Calculated properties

When the Ge_As defect in VMn2As in Fm-3m, No. 225 (1 in 8) is calculated with r2SCAN+SOC, the substitution energy is -0.31 eV. When the Ga_Zn defect in La2ZnN2 in I4/mmm, No. 139 (1 in 5) is calculated with hybrid DFT (HSE06), the substitution energy is -0.63 eV.